Calculated properties

gas-phase reaction Al(CH3)Br2 → Al(CH3)Br + Br | a collision-limit estimate on PBE0-D3(BJ) with Lindemann falloff (remark: not checked against measurements) | log10 of an upper bound on the rate constant in s⁻¹ (300 °C, in 100 Pa of N2) -21.0
aqueous half-reaction [GeCl(OH)3] + 2 e⁻ ⇌ [GeOCl(OH)]²⁻ + H2O | r²SCAN-D4/SMD//B3LYP-D4 with no outer waters and a literature proton hydration energy (remark: the same calculation in ωB97M-V/SMD missed its lab check; the method's mean absolute error on like measurements is 0.26 V) | standard reduction potential vs SHE -1.10 V
amorphous indium gallium zinc oxide with an atomic ratio of In:Ga:Zn = 4:1:1, In atom (with a share of the trapped electrons; neighbours O at 2.11, 2.16, 2.36, 2.38 and 2.50 Å; nearest metal In at 2.90 Å; 2.1 Å from the defect) at an O vacancy (charge 0; the missing O was bonded to 3 In; nearest metals In at 1.7 Å, In at 2.1 Å, In at 2.5 Å, In at 3.1 Å and In at 3.1 Å) | r²SCAN ΔSCF (remark: not checked against measurements; a learned potential made the glass; it may ionize in a larger cell) | core-level In 3d binding-energy shift (relative to its element's mean in the defect-free film) -0.23 eV
Nb_3 cluster on the clean wurtzite ZnO(10-10) surface, lowest-energy structure found, unreacted with the surface | rev-vdW-DF2 (remark: the same calculation in r2SCAN+rVV10 missed its lab check; rests on an intact structure that is metastable against reacting with the surface; the program warned about an electronic state; the flat form isn't level) | binding energy per atom against free atoms (positive if bound) 5.42 eV